Task: estimate the r2SCAN+U+rVV10 result for ZrMn2Si4O12 (P4/nbm, No. 125).
Answer: ΔH_f -3.01 eV atom⁻¹

Q: What does r2SCAN+rVV10 give for Mo2SnPbS6 (P1, No. 1)?
A: The ΔH_f is -0.80 eV atom⁻¹.

Task: estimate the DFT-r2SCAN result for CdNi4Gd (F-43m, No. 216).
Answer: ΔH_f -0.29 eV atom⁻¹

Task: estimate the DFT-r2SCAN result for HgLi2S2 (I4/mmm, No. 139).
Answer: ΔH_f -0.98 eV atom⁻¹